Computed values

[BEEF-vdW on rescaled rev-vdW-DF2 geometries] Si-terminated (021) surface of C49-TiSi₂ containing one Nb-on-Ti point defect at a depth of 4.5 Å, axis setting a < c < b (remark: the same calculation in rev-vdW-DF2 missed its lab check on pure metals; the real surface would probably be partly covered by its own adatoms): E_sub (Nb replacing Ti, solid Nb and Ti as references) = 0.26 eV